First-principles data

Within r²SCAN+rVV10, TlInSiF₆ (Fmm2) is found to have a theoretical density of 5.37 g/cm3, an energy above the convex hull of competing phases of 18 meV per atom and a cohesive energy of 4.47 eV/atom.